adsorbate-free Ge(100) with buckled Ge-Ge dimers in a p(2×2) arrangement, Ge atom (in GeH3; bonded to 3 H, and to Ge of the surface) of reacted GeH4 (split into GeH3 (on Ge) and H (on Ge)), adsorbed at an areal density of 0.78/nm² / PBEsol ΔSCF on r2SCAN+rVV10 geometries (remark: its lab check passed, but had no case like this; a 3p hole stands in for the 3d one; other products may be lower) / BE(Ge 3d5/2) relative to E_vac of the surface prior to adsorption (single-line experimental calibration): 34.74 eV / germanium 3d5/2 core-electron binding energy shift (ΔCEBE) from the same level in the substrate: 0.92 eV